We ran LDA on Ni3Ga2Sn2 (space group Cm) and found that its density of states within about 0.2 eV of the Fermi level is 0.479 states/eV per atom.
When Nb4CP3 (space group Pmmm) is calculated with GGA-PBE, the density of states within about 0.2 eV of the Fermi level is 0.575 states/eV per atom.
When MgPt (space group P213) (-0.5% biaxial strain parallel to (001)) is calculated with GGA-PBE, the density of states within about 0.2 eV of the Fermi level is 0.409 states/eV per atom, the energy relative to the unstrained cell is 0.379 meV/atom and the mean in-plane stress, positive in tension is -0.748 GPa.
We ran r²SCAN on Ge2PbC3 (space group P3m1) ([0001] axis strained uniaxially by -1.5%) and found that its density of states within about 0.2 eV of the Fermi level is 0.108 states/eV per atom, its energy relative to the unstrained cell is 2.592 meV/atom and its uniaxial stress, positive in tension is -4.050 GPa.